Calculated properties

Zr3Se (Cmcm), +4.5% uniaxial strain along [010]
functional: PBEsol
density of states within about 0.2 eV of the Fermi energy: 0.758 states/eV per atom
strain energy E_s: 16.60 meV per atom
uniaxial stress (+ tensile, − compressive): 5.301 GPa

tetragonal NbTi₂O₆ (P4₂/mnm)
functional: PBEsol+DMFT
computed VBM–CBM gap: 0.00 eV

LaPtIn4Ga2 (P4/mmm), +3% biaxial strain in the (001) plane, other dimensions held
functional: PET-OMat-S (machine-learned potential)
strain energy E_s: 16.22 meV per atom
mean in-plane stress σ_∥ (positive = tensile): 3.439 GPa

C3H6N8 (P-1), +1% biaxial strain in the (001) plane
functional: HISS
electron band mass: 3.65 m0

N-niobium(V) oxide, (001)-plane biaxial strain: -1.2%
functional: r2SCAN+rVV10
strain energy E_s: 4.962 meV per atom
mean in-plane stress σ_∥ (positive = tensile): -4.720 GPa

rhombohedral ZrTaV₂O₆ (R3)
functional: PBEsol+DMFT
largest screened d-shell local moment in the paramagnetic phase: 2.614 μB
highest instantaneous on-site magnetic moment of the d electrons: 2.786 μB

orthorhombic Ti₂Ni₇ (Fmmm)
functional: PBEsol
remark: without LO-TO splitting
highest Γ-point phonon frequency: 453 1/cm

hexagonal lead telluride (PbTe) (P6₃/mmc), uniaxially strained by +2% along [0001], zero transverse strain
functional: PBEsol0
computed min. direct gap: 1.155 eV
median energy of optical transitions: 3.221 eV
expt.: unstrained PbTe (rocksalt, Fm-3m): smallest direct gap = 0.32 eV (300 K)

tetragonal Ni₅GaP (P4/mmm), under biaxial strain of +2% in the (100) plane, other dimensions fixed
functional: HSE03
density of states within about 0.2 eV of the Fermi energy: 0.115 states/eV per atom
strain energy E_s: 11.85 meV per atom
mean in-plane stress σ_∥ (positive = tensile): 7.981 GPa

Zr3GaC (Cmcm)
functional: MACE-MPA-0 (machine-learned potential)
isotropic shear modulus μ (Hill approximation): 71.51 GPa
VRH-averaged elastic modulus E: 181.2 GPa
Poisson's ratio (Hill): 0.267
aggregate compressional wave velocity V_P: 5.774 km/s
polycrystalline transverse sound velocity: 3.254 km/s
Debye temperature from elastic constants: 415.3 K

orthorhombic Ba₃ZrTi₂O₉ (Pmm2), under biaxial strain of +3% in the (010) plane, other dimensions fixed
functional: LDA
remark: doubtful
orientationally averaged effective hole mass (harmonic average): 1.348 m0

In4GaN4As (I-4m2)
functional: MACE-MPA-0 (machine-learned potential)
minimum optical phonon frequency ω_min at the Γ point (imaginary modes negative): 36.13 1/cm

orthorhombic UMn₂ (Cmcm)
functional: PET-OMat-S (machine-learned potential)
remark: doubtful: it relaxed to a cell whose proportions differ from the given one's by over 8%; without LO-TO splitting
highest Γ-point phonon frequency: 354 1/cm

orthorhombic Sc₈AsPBi₆ (Immm)
functional: SevenNet-l3i5 (machine-learned potential)
average volume per atom: 25.6 Å3/atom

CoRh6Ni (I4/mmm), on the lattice of CoRh6Pt
functional: r2SCAN
remark: doubtful
net magnetization: 0.35 Bohr magnetons per atom

monoclinic Mg₂Fe₂Ge₂N (C2/m), (010)-plane biaxial strain: +1%
functional: PBEsol
average volume per atom: 14.1 Å3/atom

Ta2ZrS2Se4 (P3m1)
functional: r2SCAN+D3(BJ)
average volume per atom: 22.9 Å3/atom

NdScSb (I4/mmm)
functional: r2SCAN+SOC
remark: doubtful: the cells may be in different spin or electronic states, so their differences needn't come from the stated change
net magnetization: 1.28 Bohr magnetons per atom

rhombohedral Co₅Pd₃ (R3m), pressure: 10 GPa
functional: OFR2
density of states within about 0.2 eV of the Fermi energy: 0.975 states/eV per atom
degree of spin polarisation around E_F: -66.14 %
maximum site-projected spin moment: 1.959 μB

Ge7Si (P-4m2), +2% uniaxial strain along [100], other dimensions held
functional: GFN1-xTB (tight binding)
remark: without LO-TO splitting
highest Γ-point phonon frequency: 300 1/cm

Lu2Mn2O7 (Fd-3m), at 4 GPa
functional: CHGNet 0.3.0 (machine-learned potential)
average volume per atom: 10.8 Å3/atom

orthorhombic Pd₂Sn (Cmc2₁)
functional: MACE-MPA-0 (machine-learned potential)
average volume per atom: 17.8 Å3/atom

rhombohedral GaCoF₆ (R-3)
functional: r2SCAN
average volume per atom: 11.6 Å3/atom

HfZrAg (I4mm)
functional: N12
B_0: 112 GPa